| compound | space group | case | theory | remark | result |
|---|---|---|---|---|---|
| one Ir atom on free-standing monolayer 1H-MoS2 with O in place of one S of the upper face | - | - | RPBE on r2SCAN+rVV10 geometries | not checked against measurements | barrier to pass through the sheet from where it lands (from above) 2.60 eV; barrier to pass through the sheet from where it lands (from below) 3.17 eV |
| Si (silicon) | #227 | shear displacement of 1/6[11-2] across the (111) slip plane, glide set, free-electron concentration of 10×10²⁰ cm⁻³ | LDA on r2SCAN geometries | not checked against measurements | unstable stacking fault energy (relaxed only along the normal) 1808 mJ/m²; fault energy after the whole slip (relaxed only along the normal) 48.4 mJ/m² |
| the Σ29 (730)[001] symmetric tilt grain boundary in fcc Rh | - | - | RPBE | not checked against measurements | work of separation 3.11 J/m² |
| unimolecular decomposition of HfHF(g) to HfF(g) and H(g) | - | - | PBE0-D3(BJ)//ωB97X-D3(BJ) | not checked against measurements | bond dissociation energy at 0 K 2.65 eV |
| OH-terminated m-HfO2(-111) (terminal OH: 2.3 nm⁻², bridging OH: 2.3 nm⁻²) | - | intact adsorbed CO2, surface coverage 0.76 nm⁻² | r2SCAN on r2SCAN+rVV10 geometries | at best metastable, as a reacted form is lower | shift of the vacuum level by the adsorbate (relative to the adsorbate-free surface) 0.27 eV |
| amorphous oxide with a metal composition of In:Ga:Zn = 2:1:2 | - | O vacancy holding two H (charge +1; as two H on metals; the missing O was bonded to 3 In and 1 Zn; nearest metals In at 2.0 Å, Zn at 2.1 Å, In at 2.3 Å, In at 2.5 Å and Zn at 3.6 Å) | DFT-r2SCAN | not checked against measurements; a learned potential made the glass; the structure isn't a minimum in HSE06; this form is never the stable one in HSE06 | standard deviation of the whole ESR pattern from In, Ga and H hyperfine splittings 28.6 mT; standard deviation of the whole ESR pattern from In, Ga and H hyperfine splittings (without the nucleus that adds most) 17.2 mT; participation ratio of the spin (as a share of a cell of about 160 atoms) 0.051 |
| SiH2I2* -> SiH2I* + I* on IrSi(011) with Si termination, in the b < a < c setting | - | - | r2SCAN+rVV10//rev-vdW-DF2 | the same calculation in rev-vdW-DF2 missed its lab check; it probably has a faster way to split; the saddle is mainly another motion than the bond's breaking; further bonds break past the saddle | activation barrier from the adsorbed reactant 0.26 eV; energy of the transition state relative to the gas-phase reactant -0.59 eV |
| the reaction CH2CCHC* → CH2CCC* + H* on Co/Si-terminated CoSi(100) | - | - | RPBE//rev-vdW-DF2 | not checked against measurements | reaction energy (each species adsorbed separately) 0.78 eV |
| amorphous oxide with a metal composition of In:Ga:Zn = 4:1:1 | - | O atom (neighbours In at 2.14 Å (which has 5 O), In at 2.18 Å (5 O), In at 2.22 Å (4 O), In at 2.23 Å (5 O); 2.48 Å from the defect) at an O vacancy (charge 0; the missing O was bonded to 3 In; nearest metals In at 1.5 Å, In at 1.9 Å, In at 2.9 Å, In at 3.5 Å and In at 3.7 Å) | r2SCAN with half a core hole | such values missed their lab check; a learned potential made the glass; the structure isn't a minimum in HSE06 | shift of the onset of the O K-edge absorption (relative to the same atom without the defect) -0.49 eV; shift of the centroid of the O K-edge absorption (relative to the same atom without the defect) -0.37 eV |
| amorphous InGaZnO4 of low density (4.75 g/cm³) | - | O atom (bonded to 2 In and 2 Zn; 3.78 Å from the defect) at an O vacancy holding one H (charge -1; as H on metal; the missing O was bonded to 2 In, 1 Ga and 1 Zn; nearest metals Zn at 2.1 Å, Ga at 2.2 Å, In at 2.6 Å, Ga at 3.2 Å and In at 3.2 Å) | DFT-r2SCAN | such values missed their lab check; a learned potential made the glass; it may ionize in a larger cell; metals trap two of the electrons, and in HSE06 such forms are almost never as stable as charge +1; includes a lasting rearrangement of the glass | quadrupole coupling C_Q of ¹⁷O 3.29 MHz; field-gradient asymmetry η 0.64 |
| reaction TaI5(g) + 7/3 [AlCl3]2(g) + 7 H2(g) → Al3Ta(s) + 5/3 AlI3(g) + 14 HCl(g) | - | - | optB88-vdW//rev-vdW-DF2 | this method missed its lab check, putting depositions too far uphill | electronic reaction energy 15.85 eV; reaction free energy with each gas at 1 bar (200 °C) 11.91 eV; reaction free energy with each gas at 1 bar (300 °C) 11.11 eV; reaction free energy with each gas at 1 bar (400 °C) 10.32 eV |
| electron-attachment-induced cleavage of vapor-phase BHFCl into neutral BFCl and the atomic hydrogen anion | - | - | ωB97M-V//ωB97X-D3(BJ) | not checked against measurements | thermochemical threshold energy at 0 K 3.81 eV |